Computed values

Crystal & Space group & System & Theory & Volume [A^3/atom] \\
\hline
SrHfTa$_{2}$O$_{8}$ & Cm, No. 8 & -1.5% biaxial strain parallel to (001) & SevenNet-0 (machine-learned potential) & 14 \\